| Compound | Case | Method | Remark | Bulk-to-segregation-site energy difference for the solute, substitutional in bulk NiAl as reference (negative = exothermic segregation) [eV] |
|---|---|---|---|---|
| W substituting for Al at the Σ3 (111)[1-10] symmetric tilt grain boundary in NiAl with the CsCl structure | substituting on the most open Al site, one solute atom per 0.57 nm² | r2SCAN | not checked against measurements | -0.71 |